Relaxed structures from a DFT study of interstitial H in amorphous In-Ga-Zn oxide (In:Ga:Zn = 5:1:3)

They can include metastable forms and reference structures, such as a clean host or a free molecule. Learned potentials proposed many of the starting structures, and made any amorphous part.

A periodic cell (Ga8HIn40O96Zn24, charge +1), relaxed in r2SCAN:
169
Lattice="12.9704 0 0 0 12.9704 0 0 0 12.9704" pbc="T T T"
O 5.686 4.72 0.037
O 10.829 7.111 0.054
O 10.413 2.776 0.194
O 0.318 4.552 0.237
O 7.335 10.969 0.204
In 9.173 11.859 0.223
Zn 12.271 11.167 0.416
In 11.171 4.971 0.51
O 10.489 10.229 0.502
O 8.169 0.703 0.793
Zn 4.056 4.397 0.95
O 10.982 12.862 0.931
In 7.497 4.503 0.968
O 2.94 6.057 1.004
O 2.278 0.72 1.146
In 1.139 2.741 1.121
In 4.114 7.79 1.119
Zn 4.284 0.703 1.222
In 2.821 11.087 1.274
O 5.876 8.862 1.386
O 4.736 11.798 1.541
Zn 9.342 2.073 1.625
O 2.587 9.087 1.564
Zn 7.529 7.811 1.656
O 0.695 11.235 1.776
In 0.578 8.963 2.122
In 6.481 10.697 2.111
Ga 10.219 9.704 2.192
O 7.457 6.05 2.389
O 7.908 3.197 2.499
O 10.496 5.271 2.51
O 12.882 1.754 2.626
O 8.485 9.245 2.661
O 4.438 4.394 2.83
O 0.64 6.96 2.762
In 11.403 0.218 2.895
O 1.821 3.787 2.902
In 1.399 0.127 3.027
O 4.929 1.376 2.967
Zn 6.942 1.596 3.107
In 2.409 5.854 3.1
O 11.557 8.792 3.051
O 6.975 12.508 3.115
O 4.31 7.119 3.199
O 10.351 11.244 3.332
O 9.727 1.283 3.407
Zn 5.721 5.731 3.362
O 2.935 11.772 3.504
In 11.78 6.475 3.721
In 3.582 2.774 3.805
In 8.845 5.068 3.925
In 4.876 12.407 3.955
O 5.562 10.357 4.123
In 8.676 12.353 4.214
O 0.878 9.682 4.322
O 12.773 12.422 4.265
In 0.426 2.958 4.439
O 2.05 1.493 4.5
O 12.293 4.663 4.731
In 4.844 8.444 4.711
In 8.727 8.831 4.723
In 11.929 10.439 4.741
O 6.817 5.118 4.811
O 9.739 6.872 4.852
O 6.902 8.012 4.991
O 7.434 1.431 5.076
Zn 2.294 10.894 5.069
O 2.232 6.262 5.191
In 9.875 1.92 5.523
O 8.101 10.749 5.525
O 4.526 3.06 5.646
In 1.42 8.13 5.582
O 8.949 3.758 5.672
O 12.53 7.176 5.672
O 10.068 12.804 5.664
O 3.323 9.383 5.806
O 12.019 2.011 5.932
In 6.632 3.309 5.853
O 10.392 9.444 5.917
Zn 6.232 10.717 6.057
O 5.185 12.5 6.058
O 1.546 3.625 6.223
In 0.086 0.244 6.258
In 6.855 6.562 6.434
Zn 10.8 7.547 6.449
In 0.23 5.259 6.542
O 4.825 7.139 6.458
O 1.917 12.158 6.514
Zn 6.836 0.47 6.721
O 12.257 11.286 6.722
Zn 3.282 6.098 6.818
Ga 3.156 3.094 6.873
In 9.737 11.239 6.97
Zn 3.673 12.716 7.409
O 1.449 8.969 7.52
O 6.915 4.82 7.562
O 9.724 1.838 7.728
O 6.79 2.186 7.712
O 5.747 10.036 7.815
O 3.046 1.62 7.934
Zn 8.502 3.403 7.855
O 7.91 12.248 7.887
O 3.634 4.551 7.985
O 1.46 6.261 8.014
In 3.671 9.267 7.981
In 0.903 10.948 8.043
O 11.987 4.455 8.102
O 8.008 7.518 8.072
In 11.656 2.443 8.304
O 11.246 7.45 8.29
O 0.197 0.948 8.415
Zn 5.322 4.827 8.708
Zn 6.486 8.457 8.799
O 2.91 11.12 8.77
O 10.443 11.809 8.779
O 4.92 12.887 9.015
In 0.545 7.928 9.106
Zn 5.779 1.621 9.241
Ga 1.709 1.688 9.188
O 4.679 7.824 9.151
Zn 9.731 8.264 9.221
O 9.246 4.351 9.338
Zn 2.151 4.977 9.329
Zn 7.98 5.873 9.298
In 6.54 11.498 9.312
In 9.224 0.444 9.355
In 11.156 5.696 9.58
O 0.091 10.107 9.768
O 1.278 3.342 9.87
O 7.282 0.517 10.24
O 6.3 5.5 10.185
O 7.584 9.633 10.17
O 10.655 1.892 10.264
O 2.259 8.582 10.274
O 4.893 3.008 10.385
O 9.395 6.746 10.394
H 8.488 9.61 10.544
In 11.319 11.089 10.47
In 3.704 11.955 10.546
O 2.577 0.918 10.716
O 12.566 7.009 10.689
Ga 3.68 7.489 10.683
O 10.486 9.21 10.804
O 2.879 5.825 10.907
O 5.38 10.852 10.94
In 9.504 3.484 11.258
Ga 6.072 4.135 11.33
O 11.385 4.496 11.284
O 9.831 12.487 11.325
Zn 0.081 3.545 11.366
Zn 1.359 9.859 11.41
Ga 3.664 2.223 11.561
O 12.6 12.21 11.731
O 7.492 3.022 11.854
Ga 11.752 8.217 11.869
In 11.321 1.006 12.135
O 4.662 8.074 12.096
In 6.351 9.385 12.129
O 2.413 11.382 12.127
Zn 1.339 0.15 12.242
In 6.934 0.977 12.202
Ga 9.171 6.93 12.191
O 4.882 1.094 12.421
O 0.272 1.849 12.355
Zn 1.859 5.479 12.474
O 9.024 5.133 12.71
O 7.805 7.934 12.713
O 2.879 3.303 12.814
O 0.052 9.222 12.785

A periodic cell (Ga8HIn40O96Zn24, charge +1), relaxed in HSE06:
169
Lattice="12.9704 0 0 0 12.9704 0 0 0 12.9704" pbc="T T T"
O 5.713 4.671 0.039
O 10.824 7.095 0.04
O 10.411 2.768 0.18
O 0.312 4.545 0.24
O 7.357 10.915 0.235
In 9.168 11.843 0.194
Zn 12.261 11.162 0.418
In 11.165 4.963 0.508
O 10.48 10.238 0.521
O 8.169 0.67 0.742
O 10.97 12.868 0.931
Zn 4.072 4.402 0.953
In 7.509 4.521 0.982
O 2.962 6.067 1.022
In 1.14 2.741 1.123
In 4.107 7.814 1.135
O 2.272 0.719 1.156
Zn 4.278 0.694 1.229
In 2.799 11.096 1.272
O 5.875 8.859 1.4
O 4.712 11.786 1.54
Zn 9.323 2.04 1.601
O 2.577 9.1 1.566
Zn 7.538 7.823 1.658
O 0.694 11.232 1.778
In 0.579 8.968 2.136
In 6.453 10.702 2.107
Ga 10.228 9.711 2.208
O 7.471 6.051 2.399
O 7.894 3.169 2.455
O 10.512 5.274 2.515
O 12.895 1.76 2.629
O 8.512 9.227 2.681
O 4.446 4.389 2.837
O 0.65 6.968 2.772
In 11.415 0.229 2.881
O 1.832 3.794 2.898
In 1.407 0.142 3.038
O 4.911 1.362 2.984
O 11.578 8.809 3.049
Zn 6.92 1.6 3.12
In 2.415 5.858 3.103
O 6.974 12.498 3.119
O 4.323 7.127 3.204
O 10.367 11.253 3.34
O 9.733 1.265 3.4
Zn 5.728 5.726 3.369
O 2.93 11.788 3.511
In 11.803 6.462 3.724
In 3.588 2.781 3.809
In 8.864 5.094 3.939
In 4.872 12.401 3.958
O 5.548 10.353 4.119
In 8.688 12.347 4.187
O 0.866 9.68 4.349
O 12.773 12.437 4.258
In 0.438 2.965 4.436
O 2.054 1.513 4.493
O 12.313 4.662 4.736
In 4.848 8.437 4.719
In 8.729 8.831 4.73
In 11.93 10.462 4.743
O 6.84 5.129 4.818
O 9.75 6.885 4.841
O 6.905 8.037 5.035
O 7.412 1.462 5.072
Zn 2.293 10.889 5.066
O 2.255 6.294 5.175
In 9.887 1.92 5.511
O 8.106 10.758 5.507
O 4.527 3.079 5.645
O 8.97 3.751 5.645
In 1.412 8.126 5.588
O 12.54 7.155 5.674
O 10.031 12.815 5.664
O 3.325 9.376 5.804
O 12.025 1.997 5.911
In 6.635 3.322 5.85
O 10.39 9.466 5.911
Zn 6.239 10.724 6.049
O 5.186 12.502 6.048
O 1.558 3.65 6.207
In 0.092 0.248 6.26
In 6.845 6.565 6.444
Zn 10.817 7.57 6.437
O 4.827 7.141 6.468
O 1.913 12.157 6.519
In 0.216 5.245 6.558
Zn 6.837 0.484 6.71
O 12.269 11.304 6.717
Zn 3.279 6.091 6.809
Ga 3.155 3.102 6.869
In 9.706 11.253 6.954
Zn 3.672 12.728 7.403
O 6.919 4.81 7.539
O 1.458 8.952 7.523
O 9.73 1.828 7.727
O 6.786 2.195 7.71
O 5.747 10.047 7.811
O 3.033 1.629 7.925
Zn 8.508 3.395 7.852
O 7.889 12.245 7.886
O 3.636 4.551 7.984
O 1.443 6.251 8.016
In 3.686 9.278 7.954
In 0.91 10.925 8.022
O 11.986 4.435 8.112
O 7.975 7.501 8.08
In 11.643 2.434 8.311
O 11.229 7.428 8.281
O 0.198 0.981 8.409
Zn 5.339 4.786 8.694
Zn 6.473 8.466 8.806
O 2.908 11.099 8.765
O 10.401 11.773 8.773
O 4.906 12.881 9.022
In 0.565 7.921 9.117
Zn 5.787 1.606 9.241
Ga 1.714 1.7 9.194
O 4.65 7.869 9.166
Zn 9.756 8.252 9.242
O 9.255 4.349 9.333
Zn 2.165 4.982 9.338
Zn 7.984 5.869 9.298
In 6.525 11.5 9.311
In 9.223 0.429 9.352
In 11.155 5.69 9.575
O 0.086 10.12 9.744
O 1.295 3.344 9.89
O 7.29 0.495 10.238
O 6.3 5.482 10.173
O 7.557 9.633 10.186
O 10.648 1.877 10.264
O 2.224 8.577 10.313
O 4.902 2.996 10.391
O 9.398 6.736 10.4
H 8.465 9.605 10.532
In 11.322 11.09 10.451
In 3.693 11.93 10.534
O 2.59 0.92 10.717
O 12.541 7.021 10.668
Ga 3.665 7.513 10.698
O 10.492 9.222 10.809
O 2.868 5.85 10.917
O 5.386 10.876 10.955
In 9.521 3.482 11.249
Ga 6.089 4.125 11.323
O 11.386 4.496 11.277
O 9.845 12.476 11.314
Zn 0.078 3.535 11.375
Zn 1.329 9.874 11.418
Ga 3.671 2.223 11.572
O 12.59 12.2 11.728
O 7.518 3.014 11.789
Ga 11.743 8.213 11.868
In 11.315 0.996 12.136
O 4.649 8.095 12.111
In 6.348 9.383 12.137
O 2.411 11.389 12.123
Zn 1.333 0.153 12.233
In 6.938 1.01 12.178
Ga 9.163 6.916 12.193
O 0.259 1.842 12.369
O 4.907 1.142 12.456
Zn 1.874 5.478 12.501
O 9.026 5.12 12.716
O 7.787 7.904 12.709
O 2.881 3.303 12.823
O 0.035 9.217 12.79

A periodic cell (Ga8HIn40O96Zn24, charge +1), relaxed in r2SCAN:
169
Lattice="12.9704 0 0 0 12.9704 0 0 0 12.9704" pbc="T T T"
O 10.782 7.196 0.006
O 5.788 4.293 0.078
O 0.303 4.53 0.201
O 10.38 2.74 0.255
H 10.468 8.929 0.431
Zn 12.32 11.168 0.376
In 11.147 4.976 0.521
O 10.353 9.903 0.571
Zn 4.096 4.352 0.93
O 2.957 5.999 0.979
O 11.078 12.606 0.956
O 2.296 0.682 1.114
Zn 4.33 0.725 1.147
O 7.567 1.584 1.095
In 1.141 2.715 1.09
In 4.09 7.771 1.129
In 7.497 4.418 1.153
O 5.871 8.953 1.269
In 2.863 11.122 1.26
O 2.589 9.103 1.479
O 4.799 11.808 1.487
Zn 7.514 7.881 1.628
Zn 9.334 2.209 1.767
O 0.734 11.213 1.766
In 6.584 10.763 2.018
In 0.592 9.018 2.151
O 7.354 6.157 2.341
Ga 10.123 9.876 2.384
O 10.495 5.386 2.475
O 12.893 1.758 2.614
O 8.386 9.33 2.7
O 8.102 3.461 2.849
O 4.443 4.414 2.832
O 0.642 7.019 2.796
In 11.408 0.224 2.859
O 4.898 1.383 2.916
O 1.818 3.781 2.869
In 1.404 0.141 3.02
Zn 6.919 1.649 2.978
In 2.387 5.834 3.076
O 11.524 8.888 3.061
O 7.015 12.504 3.057
O 4.29 7.145 3.174
Zn 5.707 5.754 3.402
O 10.323 11.34 3.441
O 2.963 11.792 3.447
O 9.787 1.331 3.455
In 11.762 6.525 3.737
In 3.594 2.778 3.797
In 4.917 12.418 3.893
In 8.833 5.114 4.036
O 5.584 10.365 4.038
O 0.876 9.69 4.317
O 12.777 12.43 4.268
In 8.64 12.503 4.268
In 0.432 2.96 4.428
O 2.064 1.508 4.481
O 12.266 4.672 4.7
In 4.809 8.5 4.653
O 9.729 6.912 4.843
In 8.627 8.828 4.782
In 11.931 10.45 4.77
O 6.779 5.172 4.879
O 7.364 1.433 5.015
Zn 2.282 10.95 5.012
O 6.812 8.002 5.067
O 2.213 6.24 5.163
In 1.421 8.112 5.537
O 8.078 10.797 5.483
In 9.953 1.975 5.607
O 4.517 3.043 5.656
O 12.492 7.198 5.723
O 3.296 9.447 5.712
O 10.074 12.857 5.72
O 8.919 3.756 5.808
O 12.072 2.029 5.946
In 6.628 3.308 5.891
O 10.341 9.474 5.893
Zn 6.215 10.723 5.99
O 5.185 12.492 6.015
O 1.53 3.644 6.21
In 0.047 0.213 6.293
In 0.151 5.234 6.54
In 6.629 6.559 6.547
O 4.627 7.266 6.514
Zn 10.759 7.614 6.512
O 1.941 12.181 6.488
Zn 6.811 0.477 6.703
O 12.335 11.208 6.735
Zn 3.194 6.033 6.839
Ga 3.125 3.053 6.864
In 9.669 11.243 6.949
Zn 3.715 12.702 7.402
O 1.574 8.851 7.519
O 6.735 4.758 7.601
O 5.805 9.983 7.736
O 9.798 1.86 7.825
O 6.863 2.13 7.767
In 3.802 9.16 7.837
O 7.929 12.273 7.849
O 2.987 1.574 7.914
Zn 8.512 3.403 7.895
O 3.567 4.499 8.004
O 1.399 6.185 8.025
In 1.053 10.859 7.957
O 11.87 4.502 8.092
O 7.817 7.431 8.092
O 0.15 0.863 8.438
In 11.717 2.469 8.433
O 10.921 7.599 8.375
O 3.021 11.027 8.712
O 10.491 11.844 8.697
Zn 5.234 4.622 8.864
Zn 6.491 8.509 8.954
O 4.986 12.849 9.005
In 0.679 7.878 9.144
Ga 1.67 1.621 9.182
O 4.693 7.817 9.214
In 6.6 11.395 9.248
Zn 2.039 4.846 9.309
Zn 7.861 5.858 9.329
In 9.24 0.411 9.383
Zn 5.993 1.502 9.384
O 9.213 4.409 9.358
Zn 9.425 8.475 9.361
In 10.984 5.78 9.53
O 0.244 10.05 9.72
O 1.014 3.256 9.763
O 7.855 9.688 10.061
O 7.339 0.204 10.35
O 4.921 2.93 10.331
O 6.257 5.394 10.302
In 11.56 11.178 10.264
O 10.673 1.81 10.378
O 9.256 6.837 10.434
O 2.23 8.416 10.491
In 3.753 11.944 10.504
O 12.524 6.968 10.601
O 2.566 0.905 10.694
Ga 3.699 7.338 10.69
O 2.868 5.677 10.848
O 5.323 10.628 10.774
O 10.603 9.363 10.914
In 9.495 3.433 11.263
Ga 6.232 3.904 11.327
O 11.291 4.561 11.305
O 9.874 12.267 11.304
O 7.579 2.669 11.395
Zn 12.904 3.482 11.378
Ga 3.75 2.135 11.546
Zn 1.433 9.847 11.469
O 12.677 12.195 11.687
Ga 11.839 8.175 11.785
In 8.978 10.456 11.89
O 4.74 7.8 12.121
In 6.168 9.344 12.107
O 2.479 11.377 12.1
Zn 1.364 0.174 12.222
Ga 9.085 6.897 12.218
O 4.915 0.88 12.287
In 11.232 0.855 12.257
In 7.063 0.579 12.372
O 0.19 1.815 12.383
Zn 1.893 5.369 12.446
O 8.892 5.123 12.746
O 8.03 8.321 12.703
O 2.922 3.224 12.79
O 0.016 9.249 12.785
O 7.323 11.221 12.944

A periodic cell (Ga8HIn40O96Zn24, charge +1), relaxed in HSE06:
169
Lattice="12.9704 0 0 0 12.9704 0 0 0 12.9704" pbc="T T T"
O 5.808 4.299 0.088
O 10.386 2.737 0.238
O 0.304 4.524 0.202
H 10.471 8.944 0.431
Zn 12.326 11.172 0.377
In 11.152 4.974 0.511
O 10.339 9.909 0.569
Zn 4.11 4.353 0.939
O 2.977 6.01 1
O 11.111 12.628 0.96
O 2.283 0.684 1.123
O 7.604 1.468 1.119
In 1.143 2.714 1.09
In 7.507 4.496 1.149
In 4.09 7.79 1.143
Zn 4.315 0.705 1.16
O 5.867 8.963 1.273
In 2.846 11.113 1.264
O 2.577 9.1 1.487
O 4.772 11.788 1.491
Zn 7.521 7.914 1.631
Zn 9.321 2.206 1.747
O 0.743 11.198 1.769
In 6.562 10.769 2.015
In 0.591 9.02 2.175
O 7.355 6.189 2.35
Ga 10.13 9.901 2.382
O 10.525 5.37 2.47
O 12.911 1.765 2.617
O 8.402 9.345 2.711
O 8.104 3.482 2.798
O 4.453 4.406 2.84
O 0.635 7.02 2.804
In 11.417 0.247 2.857
O 4.884 1.365 2.93
O 1.831 3.789 2.864
In 1.413 0.151 3.025
Zn 6.907 1.628 2.965
In 2.387 5.84 3.076
O 11.539 8.935 3.056
O 6.993 12.469 3.09
O 4.302 7.154 3.177
Zn 5.712 5.752 3.409
O 10.325 11.367 3.433
O 9.793 1.333 3.452
O 2.955 11.8 3.457
In 11.777 6.49 3.746
In 3.605 2.78 3.798
In 4.909 12.404 3.905
In 8.842 5.101 4.028
O 5.56 10.35 4.048
In 8.644 12.505 4.248
O 0.864 9.677 4.346
O 12.782 12.439 4.254
In 0.45 2.966 4.421
O 2.071 1.524 4.472
O 12.283 4.66 4.716
In 4.815 8.483 4.671
O 9.735 6.909 4.807
In 8.633 8.831 4.774
In 11.93 10.474 4.761
O 6.804 5.17 4.877
O 7.335 1.449 4.993
Zn 2.286 10.929 5.012
O 2.237 6.27 5.144
O 6.826 8.02 5.102
O 8.085 10.8 5.476
In 9.98 1.973 5.596
In 1.405 8.1 5.552
O 4.517 3.056 5.651
O 12.496 7.164 5.73
O 3.295 9.423 5.721
O 10.033 12.868 5.72
O 8.937 3.735 5.782
O 12.086 2.007 5.902
In 6.631 3.306 5.877
O 10.342 9.49 5.875
Zn 6.222 10.72 5.986
O 5.185 12.488 6.012
O 1.544 3.664 6.197
In 0.072 0.221 6.285
In 6.638 6.55 6.545
O 4.647 7.248 6.514
Zn 10.763 7.624 6.487
O 1.937 12.17 6.491
In 0.142 5.211 6.563
Zn 6.818 0.481 6.687
O 12.34 11.236 6.72
Zn 3.2 6.026 6.825
Ga 3.128 3.058 6.858
In 9.652 11.255 6.935
Zn 3.713 12.706 7.397
O 1.566 8.845 7.523
O 6.749 4.743 7.575
O 5.791 9.998 7.741
O 9.803 1.844 7.822
O 6.855 2.129 7.755
In 3.798 9.177 7.827
O 2.981 1.58 7.905
Zn 8.516 3.391 7.881
In 1.038 10.844 7.941
O 7.915 12.267 7.857
O 3.58 4.496 8
O 1.398 6.182 8.022
O 11.881 4.474 8.115
O 7.769 7.412 8.113
O 10.834 7.555 8.347
O 0.155 0.908 8.425
In 11.692 2.456 8.457
O 2.998 11.016 8.708
O 10.463 11.807 8.697
Zn 5.261 4.584 8.845
Zn 6.462 8.519 8.95
O 4.972 12.834 9.017
Ga 1.679 1.638 9.186
In 0.727 7.872 9.163
O 4.653 7.851 9.218
Zn 2.072 4.856 9.316
Zn 7.863 5.841 9.336
In 6.591 11.398 9.256
In 9.241 0.389 9.379
Zn 5.983 1.486 9.368
O 9.216 4.389 9.359
Zn 9.389 8.454 9.363
In 10.973 5.778 9.52
O 0.228 10.057 9.7
O 1.063 3.267 9.798
O 7.833 9.694 10.073
O 4.933 2.913 10.345
O 6.26 5.362 10.295
In 11.546 11.165 10.262
O 7.345 0.214 10.35
O 10.663 1.797 10.378
O 9.251 6.818 10.44
O 2.217 8.433 10.522
In 3.734 11.914 10.488
O 12.495 6.998 10.559
O 2.579 0.901 10.691
Ga 3.692 7.368 10.707
O 5.323 10.642 10.785
O 2.851 5.716 10.863
O 10.583 9.366 10.912
In 9.508 3.431 11.265
Ga 6.234 3.892 11.339
O 11.294 4.563 11.296
O 9.876 12.257 11.3
O 7.598 2.682 11.445
Zn 12.912 3.482 11.384
Zn 1.399 9.871 11.47
Ga 3.754 2.127 11.557
O 12.668 12.189 11.671
Ga 11.827 8.184 11.77
In 8.971 10.459 11.885
O 4.731 7.834 12.135
In 6.169 9.361 12.118
O 2.478 11.383 12.101
Zn 1.36 0.177 12.213
Ga 9.096 6.905 12.217
O 4.935 0.915 12.323
In 11.237 0.851 12.252
In 7.062 0.609 12.358
O 0.187 1.812 12.39
Zn 1.906 5.38 12.474
O 8.021 8.307 12.7
O 2.932 3.22 12.801
O 8.914 5.134 12.752
O 12.967 9.253 12.774
O 7.317 11.186 12.945
O 10.79 7.196 12.964
